DFT results

Calculations on Cmcm ScGe(001) on R-3c AlF3(01-12) with r2SCAN+rVV10 (remark: this method failed a lab check: work of separation) yield a work of separation of 0.94 J/m².

With r2SCAN+rVV10, we obtain for the hexagonal Ta3AlC2(0001)/L12 NbRh3(111) interface a work of separation of 5.63 J/m², a shortest distance across of 2.48 Å and a contact potential of -0.01 eV.

With r2SCAN+rVV10, we obtain for Fd-3m YIr2(110) on C2/m SrBi2O4(100) (remark: this method failed a lab check: work of separation) a work of separation of 1.59 J/m².

With r2SCAN+rVV10, we obtain for the tetragonal FeNi(001)/scheelite CaWO4(001) interface (remark: this method failed a lab check: work of separation) a work of separation of 1.33 J/m².

Calculations on the hexagonal MoSe2(0001)/perovskite LaRhO3(110) interface with r2SCAN+rVV10 yield a work of separation of 0.76 J/m², a shortest distance across of 2.50 Å and an interface dipole of 0.51 eV.

With r2SCAN+rVV10, we obtain for the hexagonal InN(11-20)/orthorhombic CaSc2O4(100) interface a work of separation of 0.76 J/m², a shortest distance across of 2.17 Å and an interface dipole of 1.50 eV.

Calculations on I-42d AgInS2(110) on P-4m2 InGaP2(100) [zincblende (110)] with r2SCAN+rVV10 yield a work of separation of 1.45 J/m², a shortest distance across of 2.32 Å and an interface dipole of 0.12 eV.

Calculations on the hexagonal NbSe2(0001)/tetragonal CdZnTe2(112) [zincblende (110)] interface with r2SCAN+rVV10 (remark: this method failed a lab check: work of separation) yield a work of separation of 0.23 J/m².

With r2SCAN+rVV10, we obtain for HfN(001) (rock salt structure) covered by K(110) a work of separation of 0.46 J/m², a work of adhesion (at most twice the metal's surface energy) of 0.26 J/m², a contact angle of 0 degrees and a spacing of 3.41 Å.

With r2SCAN+rVV10, we obtain for I4/mmm Sr2ZnN2(001) on Fm-3m SrS(100) a work of separation of 0.47 J/m², a shortest distance across of 2.63 Å and an interface dipole of -0.62 eV.

Calculations on the tetragonal HfSiS(001)/spinel MgIn2S4(100) interface with r2SCAN+rVV10 (remark: this method failed a lab check: work of separation) yield a work of separation of 0.30 J/m².

Calculations on the monoclinic ZrSe3(001)/monoclinic SrAl4O7(100) interface with r2SCAN+rVV10 yield a work of separation of 0.31 J/m², a shortest distance across of 2.95 Å and an interface dipole of 0.03 eV.

Calculations on the hexagonal LaGa2(0001)/trigonal HfS2(0001) interface with r2SCAN+rVV10 (remark: this method failed a lab check: work of separation) yield a work of separation of 1.99 J/m².

Calculations on the monoclinic NbTe2(20-1)/trigonal CaZn2As2(0001) interface with r2SCAN+rVV10 (remark: this method failed a lab check: work of separation) yield a work of separation of 0.43 J/m².

With r2SCAN+rVV10, we obtain for Pm-3m PrHg(100) on I-4 Cu2ZnSnS4(100) (remark: this method failed a lab check: work of separation) a work of separation of 3.11 J/m².

With r2SCAN+rVV10, we obtain for the cubic Mo3Ga(110)/chalcopyrite AgGaTe2(110) interface (remark: this method failed a lab check: work of separation) a work of separation of 2.71 J/m².

With r2SCAN+rVV10, we obtain for Pm-3m Ni3Si(100) on Pnma MoO3(100) (remark: this method failed a lab check: work of separation) a work of separation of 1.68 J/m².

With r2SCAN+rVV10, we obtain for the hexagonal LaGa2(10-11)/tetragonal MgSiAs2(100) interface (remark: this method failed a lab check: work of separation) a work of separation of 1.63 J/m².

With r2SCAN+rVV10, we obtain for the triclinic Te3SeO8(001)/orthorhombic BaBr2(101) interface a work of separation of 0.28 J/m², a shortest distance across of 2.75 Å and an interface dipole of -0.59 eV.

With r2SCAN+rVV10, we obtain for the cubic Ca(111)/hexagonal CaAgP(0001) interface (remark: this method failed a lab check: work of separation) a work of separation of 1.13 J/m².

With r2SCAN+rVV10, we obtain for the orthorhombic Nb2C(100)/monoclinic Pt3Si(110) interface a work of separation of 4.24 J/m², a shortest distance across of 2.10 Å and a contact potential of -2.02 eV.

Calculations on the rhombohedral B(01-12)/Ruddlesden-Popper Ba2ZrS4(001) interface with r2SCAN+rVV10 yield a work of separation of 1.44 J/m², a shortest distance across of 1.90 Å and an interface dipole of 2.13 eV.

With r2SCAN+rVV10, we obtain for Sn(100) on BaF2(110) (fluorite structure) (remark: this method failed a lab check: a work of adhesion's change between two substrates) a work of separation of 0.31 J/m², a work of adhesion (at most twice the metal's surface energy) of 0.31 J/m² and a contact angle of 118 degrees.

Calculations on the tetragonal Ga2AsP(001) [zincblende (100)]/monoclinic InGa3N4(010) [wurtzite (11-20)] interface with r2SCAN+rVV10 yield a work of separation of 1.77 J/m², a shortest distance across of 1.90 Å and an interface dipole of -0.39 eV.

With r2SCAN+rVV10, we obtain for the orthorhombic BaGeO3(001)/tetragonal AlInAs2(001) [zincblende (100)] interface a work of separation of 0.75 J/m², a shortest distance across of 2.17 Å and an interface dipole of -1.75 eV.

With r2SCAN+rVV10, we obtain for Cmcm ZrTe5(021) on Cmc21 Ge2ON2(100) (remark: this method failed a lab check: work of separation) a work of separation of 1.00 J/m².

With r2SCAN+rVV10, we obtain for the cubic ZrIr3(100)/tetragonal HgCdTe2(001) [zincblende (100)] interface (remark: this method failed a lab check: work of separation) a work of separation of 2.82 J/m².

Calculations on I4/m Nb5Se4(100) on Pnma LaYO3(100) with r2SCAN+rVV10 (remark: this method failed a lab check: work of separation) yield a work of separation of 0.71 J/m².

With r2SCAN+rVV10, we obtain for TiSi2(111) (C54 structure) covered by Pb(001) a work of separation of 0.92 J/m², a work of adhesion (at most twice the metal's surface energy) of 0.92 J/m², a contact angle of 14 degrees and a spacing of 2.18 Å.

Calculations on the orthorhombic CaH2(001)/orthorhombic NiFe2O4(011) [spinel (111)] interface with r2SCAN+rVV10 yield a work of separation of 2.25 J/m², a shortest distance across of 0.99 Å and an interface dipole of -1.82 eV.

With r2SCAN+rVV10, we obtain for 2L-SnPHO3 a work of separation of 0.333 J/m², a shear stiffness of 45.6 GPa/nm and a gap between the layers' outermost nuclei of 1.465 Å.

With r2SCAN+rVV10, we obtain for the C15 PrMg2(111)/rhombohedral La2GeI2(0001) interface (remark: this method failed a lab check: work of separation) a work of separation of 0.55 J/m².